DFT results

According to rev-vdW-DF2, solid Nb2(C3H9NSi)2(NMe2)6 (C3H9NSi has SMILES C[Si](C)(C)[N-2]) (molecular crystal, space group P-1, Z = 6 in the primitive cell, hypothetical structure based on the Ta analogue) has a mean bond length ⟨d(Nb–N)⟩ of 2.043 Å, a mean bridged niobium–niobium distance of 3.172 Å, a smallest intermolecular H–H separation of 2.10 Å, a closest approach of carbon and hydrogen atoms in different molecules of 2.75 Å and a smallest intermolecular C–C separation of 3.33 Å.